compound  symmetry  theory  remark  net spin moment [Bohr magnetons per atom]
F4KLa  I41/amd, tetragonal  DFT-PBE  -  0.00
Cu2S4W  I-42m, tetragonal  DFT-HSE06  -  0.00
ordered Cs0.5Rb0.5Br  Fm-3m, cubic  r2SCAN+rVV10  -  0.00
KNbWO6  Pm  DFT-r2SCAN  -  0.00
Rb2MnBr5  P4/mmm  r2SCAN+U  -  0.00
C3P2S3Ta9  P3m1, trigonal  r2SCAN+rVV10  -  0.00
CaNi3B2  P6422  DFT-r2SCAN  -  0.00
Ba2Mg2Bi2O  I4/mmm  r2SCAN+rVV10  -  0.00
Br5F2Fe3  C2/m, monoclinic  r2SCAN+U+rVV10  -  0.00
NaPb2RbS3  Cc, monoclinic  r2SCAN+rVV10  -  0.00
CsAlS2  P4222  DFT-PBE  -  0.00
HoNiSi  Pnma, orthorhombic  DFT-PBE  4f moments left out  0.00
Ca12SbCl27  R-3  r2SCAN+rVV10  -  0.00
B2Ni3PTa3  P-6, hexagonal  DFT-PBE  -  0.00
CrF5Sc  C2/c, monoclinic  r2SCAN+U  -  0.00
IrNi2OsRe2  P21/m, monoclinic  DFT-r2SCAN  -  0.00
Ni2O12Sr7  R32, rhombohedral  DFT-HSE06  -  0.10
Fe2Ge2Mn  Pmma, orthorhombic  DFT-r2SCAN  -  0.00
Co2FeIr2  R-3m, rhombohedral  DFT-r2SCAN  -  0.18
RbMn2Zn2As3  Pmna  r2SCAN+rVV10  -  0.00
CdCuF7Na2  Imma, orthorhombic  DFT-r2SCAN  -  0.00
Ir3Lu  Pm-3m, cubic  DFT-r2SCAN  -  0.00
C4Cl3NO2  P21, monoclinic  r2SCAN+D4  -  0.00
V2CH  P3m1, trigonal  DFT-r2SCAN  -  0.00
F5Fe2LiO  Cm, monoclinic  PBE+U  -  0.00
B4EuMn  Cmmm, orthorhombic  DFT-r2SCAN  the magnetic order is undecided  0.00
CsKAgSb  Pbcm  r2SCAN+rVV10  -  0.00
Ca2CuP3Zn2  P63/mmc, hexagonal  DFT-r2SCAN  -  0.00
Rb2CuRhI6  Fm-3m  r2SCAN+rVV10  -  0.00
ScV2B6  P6/mmm  DFT-r2SCAN  -  0.00
LaGd2FeC  Pnma  DFT-PBE  -  2.80
Fe3SbZr8  P422, tetragonal  DFT-PBE  -  0.00